First-principles data

## C10H4F2O2S (No. 62), pressure: 6 GPa
HSE06+D3 results
calculated E_gap: 3.73 eV